First-principles data

When the reaction [C2H5S]* + HfCl4 → Cl* + [C2H5S]HfCl3 at a full inhibitor layer of diethyl disulfide (bound by Et2S2 → 2 C2H5S*; 2.7 per nm²) on bare W(110) slab (1.48 nm² cell, gas at 10 Pa) is calculated with transition-state theory on r2SCAN+rVV10 (remark: not checked against measurements; with estimated vibrations), the log10 of the prefactor of desorption of the gaseous product in s⁻¹ (250 °C) is 20.1. When the reaction O-H* + Ru(EtCp)2 → O-Ru(EtCp)* + EtCpH (Ru(EtCp)2 = bis(ethylcyclopentadienyl)ruthenium) at a full inhibitor layer of acetic acid (bound by AcOH + OH* → C2H3O2* + H2O; 3.4 per nm²), less one molecule per cell, on amorphous SiO2 with 4.1 OH per nm² (1.45 nm² cell, gas at 10 Pa) is calculated with transition-state theory on r2SCAN+rVV10 (remark: not checked against measurements; one patch of a glass that a learned potential made; the slab has a lower form; with estimated vibrations), the log10 of the prefactor of desorption of the gaseous product in s⁻¹ (250 °C) is 20.5. When the reaction [C2H3O2]H* + Ru(EtCp)2 → [C2H3O2]Ru(EtCp)* + EtCpH (Ru(EtCp)2 = bis(ethylcyclopentadienyl)ruthenium) at a full inhibitor layer of acetic acid (bound by AcOH + OH* → C2H3O2* + H2O; 3.9 per nm²) on amorphous Ta2O5 surface with an OH density of 4.7 nm⁻² (1.27 nm² cell, gas at 10 Pa) is calculated with transition-state theory on r2SCAN+rVV10 (remark: not checked against measurements; one patch of a glass that a learned potential made; the reference layer relaxed to a lower form; the slab has a lower form; with estimated vibrations), the log10 of the prefactor of desorption of the gaseous product in s⁻¹ (250 °C) is 17.8. We ran transition-state theory on r2SCAN+rVV10 on the reaction [C6H6N]* + Mo(PhEt)2 → [C6H6N]Mo(PhEt)* + PhEt (Mo(PhEt)2 = bis(ethylbenzene)molybdenum) at a full inhibitor layer of aniline (bound by aniline → C6H6N* + ½ H2; 4.5 per nm²), less one molecule per cell, on clean TiN(100) (1.78 nm² cell, gas at 10 Pa) (remark: not checked against measurements; with estimated vibrations) and found that its log10 of the prefactor of desorption of the gaseous product in s⁻¹ (250 °C) is 18.9 and its log10 of the rate constant of desorption of the gaseous product in s⁻¹ (250 °C) is 12.1.